Calculated properties

crystal & symmetry & method & remark & result \\
\hline
Al₂InP₃ & #9 & r2SCAN & - & lattice thermal conductivity in its best direction at 300 K by the Boltzmann equation in r2SCAN 26.18 W/(m K) \\
CeSr₃S₇ & #44 & perturbation theory (r²SCAN) & - & electronic permittivity, as AMSET was given it 6.2 \\
Ruddlesden-Popper RuBa₂O₄ & - & vdW-DF-cx & the magnetic order is undecided & net moment 0.0 μB per atom \\
CdGeO3 & C2/c & r²SCAN+rVV10 & - & net moment 0.0 μB per atom \\